With HSE06 ΔSCF on r2SCAN geometries, we obtain for As on Si's site next to a vacancy of O in alpha-quartz SiO2 (space group P3221) (charge -1, atom: As with 3 O at 1.82 to 2.06 Å and 1 Si at 2.60 Å, part of the defect) (remark: such values missed their lab check) an As 3d core-level binding energy shift relative to substitutional As on the Si site in charge state +1 of -5.16 eV.
With PBEsol ΔSCF on r2SCAN geometries, we obtain for a substitutional Hf impurity at the Ga site in zinc blende GaAs (space group F-43m, no. 216) (charge +1, atom: As with 3 Ga at 2.48 Å and 1 Hf at 2.57 Å, 2.6 Å from the defect) (remark: such values missed their lab check; one k-point can split like atoms by about 0.3 eV) a change in arsenic 3d binding energy from its perfect-crystal value of 0.10 eV.
With r2SCAN ΔSCF, we obtain for a substitutional Sb impurity at the Ga site in CuAu-I ordered In<sub>0.5</sub>Ga<sub>0.5</sub>As (In and Ga in alternate (001) planes (the real alloy is mostly random), charge +2, atom: As with 1 Ga at 2.53 Å, 1 Sb at 2.63 Å and 2 In at 2.67 Å, 2.6 Å from the defect) (remark: such values missed their lab check; one k-point can split like atoms by about 0.3 eV; less sure, as charge may have moved towards the hole) a change in arsenic 3d binding energy from its perfect-crystal value of 0.92 eV and a final-state relaxation contribution to the As 3d BE shift from the perfect-lattice value of -0.12 eV.
Calculations on As on N's site next to a vacancy of N in wurtzite GaN (space group P63mc) (charge +1, atom: As with 4 Ga at 2.26 to 2.29 Å, part of the defect) with PBEsol ΔSCF on r2SCAN geometries (remark: such values missed their lab check) yield an As 3d core-level binding energy shift relative to substitutional As on the Ga site in charge state +2 of -4.29 eV.
Calculations on a substitutional As dopant paired with a substitutional Al dopant in alpha-Ge (at the measured lattice, charge 0, atom: As with 1 Al at 2.48 Å and 3 Ge at 2.48 Å, part of the defect) with r2SCAN ΔSCF (remark: such values missed their lab check; one k-point can split like atoms by about 0.3 eV) yield an As 3d core-level binding energy shift relative to substitutional As on the Ge site in charge state +1 of -0.48 eV, an As 3d initial-state CLS vs. As_Ge (q = +1) of -0.56 eV and a final-state component of the As 3d CLS (vs. As_Ge with q = +1) of 0.08 eV.
Calculations on an As atom (bonded to 1 Al at 2.44 Å, 1 As at 2.49 Å, 1 Ga at 2.59 Å and 1 In at 2.70 Å; 4.8 Å from the defect's centre; 1.1 Å into the In0.5Ga0.5As from the interface) at a regular As-As bond with added H (charge +1; 1.4 Å into the In0.5Ga0.5As from the interface) in a stack of Al2O3 on As-terminated In0.5Ga0.5As(001) with PBEsol ΔSCF on HSE06 geometries (remark: atoms' shifts narrowly missed their lab check; one small model of the interface; the alloy is an ordered stand-in) yield an E<sub>B</sub>(As 3d, with defect) − E<sub>B</sub>(As 3d, same atom without defect) of 0.95 eV, an initial-state As 3d binding energy shift relative to the same atom in the defect-free structure of 0.91 eV and a ΔE<sub>B</sub>^final(As 3d), screening term only, vs. the same atom without the defect of 0.04 eV.